Calculations on a surface Zr atom (bonded to 6 O, and to O of the adsorbate; 1.6 Å below the adsorbate-free surface's top heavy atom) beside intact adsorbed N2O on hydroxylated m-ZrO₂(1̄11) slab with 4.5 bridge-bonded OH per nm² of surface (areal coverage of 0.75 per square nanometer) with PBEsol ΔSCF on r2SCAN+rVV10 geometries (remark: its lab check passed, but had no case like this; less sure for a transition metal in a compound) yield a Zr 3d5/2 BE shift from the substrate signal of -0.15 eV.